Computed values

Formula  Symmetry  Case  Functional  Remark  E_vac − EF [eV]
CaPtGa₂(001) surface  Cmcm, no. 63  10.4 Å film  DFT-HSE06  -  4.04
pyrite-type PtO₂(001) surface  -  7.4 Å film  vdW-DF3-opt2  -  6.67
Sn3Se4  -  Ga substituting for Sn (site 1 of 2) in a sheet, 1 in 12  DFT-r2SCAN  doubtful: the cells may differ in a second way, such as a distortion that only some of them made, so their differences needn't come from the stated change  5.44
Co₄Pd(101̄1) surface  R3̄m, no. 166  4.4 Å film  DFT-HSE06  doubtful: the cells may be in different spin or electronic states, so their differences needn't come from the stated change  4.20
Hf₅Mn₄Ga(110) surface  P4/mmm, no. 123  4.5 Å film  DFT-r2SCAN  -  4.25
V₃CrMn(001) surface  Cmcm, no. 63  8.1 Å film  DFT-r2SCAN  -  4.79
Ag2Cu5  R-3m  (11-20) surface, 5.3 Å film  DFT-PBEsol  -  4.43
Rh₂Al₃(101̄0) surface  P3̄m1, no. 164  10.8 Å film  DFT-PBEsol  -  4.49
InBi  P-6m2  (11-20) surface, 8.6 Å film  DFT-PBEsol  -  4.11
TiRhZn(112̄0) surface  P3̄m1, no. 164  8.7 Å film  DFT-PBEsol  -  4.29
NiTeS  P3m1, no. 156  ultrathin sheet, 2 layers  rVV10  doubtful  4.56
LaZn₃Al(100) surface  I4mm, no. 107  4.3 Å film  vdW-DF-cx  -  3.14